Calculated properties

| Crystal | Symmetry | System | Functional | Theoretical electronic band gap [eV] |
|---|---|---|---|---|
| trigonal AgCu2Al3 | P-3m1, No. 164 | - | r2SCAN+SOC | 0.00 |
| tetragonal ZrIrCuZn | I-4m2, No. 119 | lattice fixed to that of ZrIrPtZn | r2SCAN+D3(BJ) | 0.00 |
| cubic Na3TeF | Pm-3m, No. 221 | under 4 GPa | AM05 | 2.72 |
| monoclinic KSc2NbO6 | C2/m, No. 12 | - | HSE06 | 4.89 |